When wurtzite AlN with Ca on 8.33% of the cation sites and Zr on 8.33% of the cation sites (stress-free, one quasi-random Al40Ca4Zr4N48 cell) is calculated with r2SCAN+rVV10, the mean in-plane Born effective charge of Al (plane normal to c) is 2.58 e, the mean Z*_∥(Al), parallel to c is 2.72 e, the mean in-plane Born effective charge of Ca (plane normal to c) is 2.16 e, the mean Z*_∥(Ca), parallel to c is 2.34 e, the mean in-plane Born effective charge of Zr (plane normal to c) is 3.84 e and the mean Z*_∥(Zr), parallel to c is 4.22 e.
We ran RPBE//rev-vdW-DF2 on the net deposition reaction TiBr4 (g) + 8 SiH3Cl (g) -> TiSi2 (s) + 2 SiBr2 (g) + 4 SiCl2 (g) + 12 H2 (g) (remark: this method missed its lab check, putting depositions too far uphill) and found that its electronic contribution to the reaction energy is 8.05 eV, its reaction free energy at 200 °C with each gas at 1 bar is 2.16 eV, its reaction free energy at 300 °C with each gas at 1 bar is 1.08 eV and its reaction free energy at 400 °C with each gas at 1 bar is -0.03 eV.
We ran RPBE//rev-vdW-DF2 on SiH2I2(ads) → SiH2I(ads) + I(ads) on Si-terminated CoSi2(111) and found that its saddle-point energy with respect to the gaseous reactant is 0.80 eV.
We ran DD-r2SCAN on O on P's site next to interstitial H in zinc-blende GaP (F-43m) (in its lowest form at each charge) (remark: not checked against measurements) and found that its E(+2/0) - E_VBM is 0.52 eV, its dε(+2/0)/dP, referenced to the VBM is -52 meV/GPa and its pressure coefficient of the (+2/0) transition level relative to the conduction band, as depth below the CBM is 34 meV/GPa.
When Bi on Al's site in wurtzite AlN (P63mc) (charge +2, no free-carrier scattering, 1e20 defects/cm³) is calculated with PBEsol (partly with r2SCAN force constants) + T-matrix and Boltzmann transport (remark: the same calculation in r2SCAN missed its lab check on dopants that give free carriers; the defect's scattering is probably a little low; from a small supercell, whose images affect the defect strongly), the average phonon-defect scattering rate at 2 THz is 23 ns⁻¹, the average phonon-defect scattering rate at 3 THz is 790 ns⁻¹, the average phonon-defect scattering rate at 4 THz is 150 ns⁻¹, the average phonon-defect scattering rate at 6 THz is 67 ns⁻¹, the average phonon-defect scattering rate at 8 THz is 110 ns⁻¹ and the average phonon-defect scattering rate at 12 THz is 110 ns⁻¹.
We ran r²SCAN on the H_i defect in Pd (palladium) (Fm-3m) (most stable site without zero-point energy, H next to 4 Pd, H taken from H2 gas) (remark: run without spin, though r2SCAN would give the crystal moments) and found that its solution energy E_sol excluding zero-point energy is -0.09 eV.
When the reaction AlCpI* → AlI* + (Cp)* on Al/Rh-terminated RhAl(110) is calculated with rev-vdW-DF2 (remark: this method missed its lab check), the barrier height from the adsorbed reactant to the transition state is 0.29 eV.
When Mo(CO)6 adsorbed on amorphous HfO2 with 6.7 OH/nm² (1.19 nm² cell) is calculated with rev-vdW-DF2//r2SCAN+rVV10 (remark: not checked against measurements; one patch of a glass that a learned potential made), the molecular ΔE_ads (negative for binding) is -0.56 eV.
When an m-ZrO2 (-111) slab in vacuum (P21/c, 5 cation layers) (with 1 HF taken up on each face per 44 Å² cell) is calculated with one-shot HSE06 on r2SCAN+rVV10 orbitals and geometries (remark: this method missed its lab check; sensitive to the arrangement of H; the k-mesh can miss a band edge), the mean bulk-based ionization potential (IP) of the top and bottom surfaces is 7.48 eV.
We ran rev-vdW-DF2//r2SCAN+rVV10 on the reaction GeH4(g) + Cl* → H* + GeH3Cl(g) (exchange with a surface group; the two bonds swap partners) at a surface Si atom on Cl/Si(001)-(2×1) with ε∥ = −1.5% (2.29 nm² cell) (remark: not checked against measurements) and found that its activation energy from the adsorbed state is 1.58 eV, its transition-state energy relative to the separated reactants is 1.45 eV and its reverse reaction barrier relative to the adsorbed product state is 1.08 eV.
We ran binary-encounter-Bethe (BEB) theory on Hartree-Fock orbitals with an ωB97M-V threshold on gaseous Pt(O2CH) (name: (formato)platinum) (remark: not checked against measurements; its ionization threshold is unsure; Hartree-Fock's electronic state may differ from DFT's) and found that its maximum of the total ionization cross section σ_ion(E) for electron collisions is 10.8 Å² and its peak position of the electron-impact ionization cross section is 86 eV.
We ran ωB97M-V//r2SCAN+rVV10 on atomic O adsorbed on fluorinated rutile GeO2(110), with 5.6 terminal F and 5.6 bridging F per nm² (coverage 0.93 per nm²) (remark: not checked against measurements; depends on the slab's thickness) and found that its E_ad (negative values indicate attraction to the surface) is -0.39 eV and its energy of adsorption from half an isolated O2 molecule is 2.29 eV.
When SiHCl* → SiCl* + H* on Co/Si-terminated CoSi(100) is calculated with rev-vdW-DF2, the d_TS(Si-H), breaking bond is 2.40 Å, the imaginary frequency of the transition state (magnitude, rigid slab) is 348 cm⁻¹, the net adsorbate charge at the transition state from Bader analysis is 0.12 e and the ZPE difference between transition state and initial state is -0.05 eV.
We ran scalar-relativistic MP2 on the isolated neutral Y–Tl diatomic system (lowest electronic state found, relative to the separate atoms) (remark: not checked against measurements) and found that its two-body interaction energy at 0.45 Å separation is 5159.0 eV, its two-body interaction energy at 0.5 Å separation is 3677.6 eV, its two-body interaction energy at 0.6 Å separation is 2014.1 eV, its two-body interaction energy at 0.7 Å separation is 1185.1 eV, its two-body interaction energy at 0.8 Å separation is 715.6 eV and its two-body interaction energy at 0.9 Å separation is 439.4 eV.
When monoclinic P21/c Hf0.5Zr0.5O2 with 6.25% cation-site Ga doping and 1.56% of O sites vacant for charge compensation (clamped to the polar phase's (001) plane at -2% biaxial strain, in its own lowest orientation, one quasi-random Hf15Zr15Ga2O63 cell) is calculated with r2SCAN+rVV10, the effective coordination of O atoms is 3.3 and the mean bond length of oxygen atoms is 2.104 Å.
We ran transition-state theory on rev-vdW-DF2//r2SCAN+rVV10 on tetrakis(dimethylamido)hafnium adsorbed on a full inhibitor layer of 3-hexyne (bound by hexyne → C6H9* + ½ H2; 3.0 per nm²), less one molecule per cell, on clean (111) surface of platinum (1.67 nm² cell) (remark: not checked against measurements; with estimated vibrations) and found that its Arrhenius activation energy for molecular desorption (250 °C) is 0.78 eV, its 150 °C rate constant for desorption as the intact molecule, as log10(k/s⁻¹) is 9.7, its 250 °C rate constant for desorption as the intact molecule, as log10(k/s⁻¹) is 11.5 and its 350 °C rate constant for desorption as the intact molecule, as log10(k/s⁻¹) is 12.7.